Ba3 Ga1 O5 [I4/mcm, No. 140] / hybrid DFT (HSE06) / formation energy: -2.24 eV per atom